DFT results

Ge-H bond oxidation by H2O2 in water (SiGe cluster model Ge(GeH3)(SiH3)2-H), one-step oxidation pathway at c_etchant = 1 M, model with 3 additional explicit H₂O / LC-ωPBE-D3(BJ)/SMD//B3LYP-D4 (remark: this method missed its lab check; B3LYP-D4 and ωB97M-V disagree, so the saddle may be misplaced; ωB97M-V's barriers for Ge and SiGe are far above those from measured etch rates) / Gibbs energy of activation at 25 °C taken as the largest increase from the reactants or any preceding minimum 181.6 kJ/mol / decadic logarithm of the Eyring–Polanyi rate per bond in s⁻¹ at 25 °C with etchant at 1 mol dm⁻³ -19.0
atomic I adsorbed on Ru(0001) precovered with 5.9 CH3 per nm², 1.02 nm² cell / optB88-vdW//rev-vdW-DF2 (remark: the same calculation in rev-vdW-DF2 missed its lab check on clean surfaces) / E_ads (negative if bound) -3.52 eV / E_ads − E_ads(clean surface), positive if weaker 0.09 eV
Al3Sc (Pm-3m), germanium on a scandium site at an antiphase domain boundary lying on (111), with a 1/2[1-10] translation across the fault, measured from the value at its bulk site / r2SCAN (VASP) (remark: not checked against measurements; the reference site may not be converged) / site energy at 1.2 Å from the fault center with 11 Al and 1 Sc neighbors -1.060 eV / E_seg (3.5 Å from the fault midplane, coordinated by 12 Al) -0.348 eV / E_seg (5.9 Å from the fault midplane, coordinated by 12 Al) -0.070 eV / E_seg (8.3 Å from the fault midplane, coordinated by 12 Al) -0.092 eV
zinc-blende AlP (F-43m), Au substitutional on Al (Au_Al), using elemental reference phases for the atomic chemical potentials / HSE06 hybrid DFT (remark: not checked against measurements) / energy of defect formation with the Fermi level at the gap centre 3.24 eV / thermodynamically stable charge state at EF = E_VBM + Eg/2 -1 e / E_f(q = +1, EF = E_VBM) 3.20 eV / E_f(q = 0, EF = E_VBM) 3.39 eV / E_f(q = -1, EF = E_VBM) 4.38 eV / E_f(q = -2, EF = E_VBM) 5.98 eV